First-principles data

chalcophanite (ZnMn3O7·3H2O) / DFT-HSE06 / electronic dielectric constant 4.64 / real part of the refractive index 2.15 / optical birefringence 0.557 / electronic zero-frequency reflectivity R(0) 0.134 / electronic polarizability volume 21.8 Å³ per formula unit
AlCdCl4 (P-1, #2), electron transport / HSE06 with spin–orbit coupling / thermoelectric power at 900 K and a carrier density of 1e+18 cm⁻³ -605 μV K⁻¹ / thermoelectric power at 900 K and a carrier density of 1e+19 cm⁻³ -407 μV K⁻¹ / thermoelectric power at 900 K and a carrier density of 1e+20 cm⁻³ -216 μV K⁻¹ / thermoelectric power at 900 K and a carrier density of 1e+21 cm⁻³ -55 μV K⁻¹
AlSbTeZn (R3m, #160), for T = 600 K / r2SCAN+rVV10 / median heat-carrier MFP 45 nm / median v_g of heat-carrying phonons 2.2 km/s / median lifetime of heat-carrying phonons 21 ps
Nb3Te2 (I4/mmm, #139) / DFT-r2SCAN / T_c (μ* = 0.10) 2.0 K / T_c (μ* = 0.16) 0.59 K
hexagonal Eu2O3 / PBEsol+U / maximum polar-mode LO frequency ω_LO 587 cm⁻¹
ClInO (Pmmn, #59), for T = 600 K / r2SCAN+rVV10 / median heat-carrier MFP 16 nm / median v_g of heat-carrying phonons 2.6 km/s / median lifetime of heat-carrying phonons 6.0 ps
CoHf2V3 (R-3m, #166) / DFT-r2SCAN / resistivity at 300 K with current parallel to a 38 micro-ohm cm / c-axis resistivity at 300 K 29 micro-ohm cm
BiCoO5P (P21/c, #14) / r2SCAN+U / rms vibrational amplitude of bismuth along a single axis at T = 0 K 0.031 Å / rms vibrational amplitude of cobalt along a single axis at T = 0 K 0.042 Å / rms vibrational amplitude of phosphorus along a single axis at T = 0 K 0.040 Å / rms vibrational amplitude of oxygen along a single axis at T = 0 K 0.059 Å
Ca3InP3 (Pnma, #62), electron transport / HSE06 with spin–orbit coupling / maximum power factor per unit relaxation time (PF/τ) at 300 K 5.7 ×10¹⁰ W/(m K² s) / maximum power factor per unit relaxation time (PF/τ) at 600 K 17 ×10¹⁰ W/(m K² s) / maximum power factor per unit relaxation time (PF/τ) at 900 K 27 ×10¹⁰ W/(m K² s)
Se6Sn2Te (C2/m, #12), electron transport / HSE06 with spin–orbit coupling / thermoelectric power at 300 K and a carrier density of 1e+18 cm⁻³ -466 μV K⁻¹ / thermoelectric power at 300 K and a carrier density of 1e+19 cm⁻³ -274 μV K⁻¹ / thermoelectric power at 300 K and a carrier density of 1e+20 cm⁻³ -116 μV K⁻¹ / thermoelectric power at 300 K and a carrier density of 1e+21 cm⁻³ -30 μV K⁻¹
LaPt (Cmcm) / DFT-r2SCAN / ω_p 5.3 eV / ⟨v_F²⟩^(1/2) 0.62 ×10⁶ m/s / spin-summed density of states at the Fermi energy 0.72 per eV per atom / EPC constant λ 0.45 / electron–phonon transport coupling constant λ_tr 0.43 / phonon energy at which the cumulative transport electron-phonon coupling reaches half its total 9.0 meV
ordered Hg0.5Zn0.5Te (P-4m2, #115), electron transport / HSE06 with spin–orbit coupling / thermoelectric power at 600 K and a carrier density of 1e+18 cm⁻³ -242 μV K⁻¹ / thermoelectric power at 600 K and a carrier density of 1e+19 cm⁻³ -95 μV K⁻¹
S5U2Zr (Pnma, #62) / DFT-r2SCAN / rms vibrational amplitude of uranium along a single axis at T = 298 K 0.082 Å / rms vibrational amplitude of zirconium along a single axis at T = 298 K 0.077 Å / rms vibrational amplitude of sulfur along a single axis at T = 298 K 0.084 Å
BaMgO7Te2 (Ama2, #40) / DFT-r2SCAN / maximum polar-mode LO frequency ω_LO 813 cm⁻¹
AlB4H16K (Fddd, #70) / DFT-r2SCAN / electronic dielectric constant 2.35 / real part of the refractive index 1.53 / optical birefringence 0.070 / electronic zero-frequency reflectivity R(0) 0.044 / electronic polarizability volume 16.0 Å³ per formula unit / maximum polar-mode LO frequency ω_LO 2581 cm⁻¹
Rb2NaVF6 (R-3m) / r2SCAN+U / axial strain ε_a (%) at a volume strain of 1% 0.33 / percentage change in lattice constant c for a volume change of 1% 0.33